Computed values

[HSE06 ΔSCF on r2SCAN+rVV10 geometries] (101) surface of α-cristobalite SiO₂ with a single-silanol density of 4.9 nm⁻², surface O atom (bonded to Si, and to Si of the adsorbate; 0.1 Å above the adsorbate-free surface's top heavy atom) beside the adsorbed product of the step O-Si(SiCl3)Cl2* + H → O-Si(SiCl3)Cl* + HCl (earlier: Si2Cl6 binds at O-H and loses Cl as HCl; SiCl3 = trichlorosilyl), coverage = 0.61/nm2 (remark: its lab check passed, but had no case like this; the product may have lower forms): O 1s binding energy (referenced to the vacuum level of the adsorbate-free surface, calibrated to one measured line) = 537.91 eV, O 1s binding energy shift relative to the substrate peak = -0.04 eV
[r2SCAN ΔSCF on r2SCAN+rVV10 geometries] Mo(110), with half a layer of O in threefold hollows (2×1), O atom (bonded to 2 H, and to Mo of the surface) of intact adsorbed H2O, coverage 0.89 per nm²: O 1s core-level binding energy relative to EF (calibrated against one experimental peak) = 533.95 eV
[RPBE ΔSCF on r2SCAN+rVV10 geometries] Ru(0001) with one hcp-bound O atom per four top-layer Ru atoms (2×2 periodicity), surface O atom (bonded to 3 Ru, and to Ta of the adsorbate; 0.1 Å above the adsorbate-free surface's top heavy atom) beside intact adsorbed TaCl5, coverage = 0.99/nm2 (remark: its lab check passed, but had no case like this): O 1s core-level binding energy relative to EF (calibrated against one experimental peak) = 531.06 eV
[PBEsol ΔSCF on r2SCAN+rVV10 geometries] clean (001) face of HfO₂ in the monoclinic phase, surface O atom (bonded to 2 Hf; level with the adsorbate-free surface's top heavy atom) beside intact adsorbed pyridine, coverage = 0.95/nm2 (remark: its lab check passed, but had no case like this; the surface is metastable, as it has a lower form; a bond of the surface opens): O 1s binding energy (referenced to the vacuum level of the adsorbate-free surface, calibrated to one measured line) = 535.10 eV, O 1s binding energy shift relative to the substrate peak = -1.08 eV
[PBEsol ΔSCF on r2SCAN+rVV10 geometries] Al₂O₃(0001) (α phase, clean surface), surface O atom (bonded to 2 Al, and to Si of the adsorbate; 0.4 Å above the adsorbate-free surface's top heavy atom) beside reacted SiMe3(OH) (split into C2H7OSi (on Al and O) and CH3 (on Al)), coverage = 0.73/nm2 (remark: its lab check passed, but had no case like this; other products may be lower): O 1s binding energy (referenced to the vacuum level of the adsorbate-free surface, calibrated to one measured line) = 536.81 eV, O 1s binding energy shift relative to the substrate peak = 1.35 eV
[HSE06 ΔSCF on r2SCAN+rVV10 geometries] bare a-InGaZnO₄ surface, surface O atom (bonded to Ga and In, and to Cl of the adsorbate; 0.1 Å above the adsorbate-free surface's top heavy atom) beside reacted ClF3 (split into ClF2 (on In and O) and F (on Zn)), coverage = 0.86/nm2 (remark: its lab check passed, but had no case like this; one small patch, and a learned potential made the glass; other products may be lower; less sure, as electrons probably drifted into a level that the hole pulls down): O 1s binding energy (referenced to the vacuum level of the adsorbate-free surface, calibrated to one measured line) = 540.09 eV, O 1s binding energy shift relative to the substrate peak = 4.04 eV
[r2SCAN ΔSCF on r2SCAN+rVV10 geometries] H/Si(100)-(2×1) (1 ML, one H per dimer atom), O atom (in C2HF3O2; bonded to H and C) of reacted CF3COOH (inserted into a surface Si-Si bond), coverage = 0.85/nm2 (remark: other products may be lower): O 1s binding energy (referenced to the vacuum level of the adsorbate-free surface, calibrated to one measured line) = 538.00 eV
[HSE06 ΔSCF on r2SCAN+rVV10 geometries] MgO(111) after surface hydroxylation, with 13.1 OH/nm² in bridging positions, surface O atom (bonded to H and 3 Mg, and to Hf of the adsorbate; 0.2 Å above the adsorbate-free surface's top heavy atom; one of 2 alike) beside the adsorbed product of the step O-H* + Hf(NMe2)4 → O-Hf(NMe2)3* + HNMe2, coverage = 1.09/nm2 (remark: its lab check passed, but had no case like this; the product may have lower forms): O 1s binding energy (referenced to the vacuum level of the adsorbate-free surface, calibrated to one measured line) = 534.30 eV, O 1s binding energy shift relative to the substrate peak = 2.21 eV
[RPBE ΔSCF on r2SCAN+rVV10 geometries] Ir(111) surface with a 1/4 ML (2×2) oxygen overlayer in fcc hollow sites, O atom (bonded to H and C, and to Ir of the surface) of intact adsorbed hexafluoroacetylacetone (enol), coverage = 0.98/nm2 (remark: its lab check passed, but had no case like this; a bond of the surface opens): O 1s core-level binding energy relative to EF (calibrated against one experimental peak) = 532.63 eV
[PBEsol ΔSCF on r2SCAN+rVV10 geometries] hydroxylated β-Ga₂O₃(010) at a terminal OH coverage of 5.8 nm⁻² and a bridging OH coverage of 5.8 nm⁻², surface O atom (bonded to H and Ga, and to Ga of the adsorbate; 0.3 Å below the adsorbate-free surface's top heavy atom) beside the adsorbed product of the step O-H* + GaMe3 → O-GaMe2* + CH4, coverage = 0.73/nm2 (remark: its lab check passed, but had no case like this; the product may have lower forms): O 1s binding energy (referenced to the vacuum level of the adsorbate-free surface, calibrated to one measured line) = 537.35 eV, O 1s binding energy shift relative to the substrate peak = 1.58 eV
[HSE06 ΔSCF on r2SCAN+rVV10 geometries] β-Si₃N₄(0001) termination carrying 6.0 NH₂ + 6.0 NH per nm², O atom (in C3H9AlNO; bonded to C and Al; accepting 2 H bonds from N) of the adsorbed product of the step N-AlMe(OiPr)* + NH3 → N-Al(NH2)(OiPr)* + CH4 (earlier: AlMe2(OiPr) monomer binds at N-H and loses Me as CH4), coverage = 0.67/nm2 (remark: its lab check passed, but had no case like this; the product may have lower forms): O 1s binding energy (referenced to the vacuum level of the adsorbate-free surface, calibrated to one measured line) = 534.79 eV
[RPBE ΔSCF on r2SCAN+rVV10 geometries] adsorbate-free Rh (111) facet, O atom (bonded to Ru, and to 3 Rh of the surface) of intact adsorbed RuO4, coverage = 1.01/nm2 (remark: its lab check passed, but had no case like this; partly dissociated, with a bond stretched by over 18%; at best metastable, as a reacted form is lower): O 1s core-level binding energy relative to EF (calibrated against one experimental peak) = 529.82 eV
[r2SCAN ΔSCF on r2SCAN+rVV10 geometries] TiN(111) with a mixed O/OH termination (O:OH = 2:1) filling all sites of the next N layer, surface O atom (bonded to H and 3 Ti; level with the adsorbate-free surface's top heavy atom) beside adsorbed atomic H, coverage = 1.08/nm2 (remark: its lab check passed, but had no case like this; an idealized termination; at best metastable, as a reacted form is lower): O 1s core-level binding energy relative to EF (calibrated against one experimental peak) = 532.94 eV